Calculations on the cobalt palladium telluride CoPd5Te4 (C2, monoclinic) with r2SCAN meta-GGA yield an enthalpy of formation of -0.30 eV/atom.

With r2SCAN meta-GGA, we obtain for Ga2SiN3 (Pmc21, orthorhombic) a net magnetic moment μ of 0.00 μB/atom.

With r2SCAN meta-GGA, we obtain for SrCuSb2O5 (P-1, triclinic) an atomic volume of 15.8 A^3/atom.

With r2SCAN+rVV10, we obtain for NbPdS3 (Pm) (remark: the magnetic order is undecided) a maximum local magnetic moment of 0.45 μ_B, a magnetization of 0.01 T, an unsigned degree of spin polarisation at E_F of 13 % and an energy of the lowest non-ferromagnetic order relative to the ferromagnetic state of -3 meV per magnetic atom.

With HSE06 hybrid DFT, we obtain for the zinc cobalt iridium sulfide Zn2Co3IrS8 (P-43m, cubic) a calculated VBM–CBM gap of 1.70 eV.

With r2SCAN meta-GGA, we obtain for the magnesium indium oxide Mg4In2O7 (P-1, triclinic) an enthalpy of formation of -2.48 eV/atom.

With r2SCAN+U, we obtain for the lanthanum manganese rhodium oxide LaMnRhO4 (P21, monoclinic) an enthalpy of formation of -2.28 eV/atom.

Calculations on the lanthanum magnesium nickel nitride LaMgNiN3 (P4mm, tetragonal) with r2SCAN meta-GGA yield a theoretical density of 4.19 g/cm^3, an energy above the convex hull of competing phases of 107 meV per atom, a cohesive energy per atom of 4.78 eV/atom and a DOS at E_F of 0.25 per eV per atom.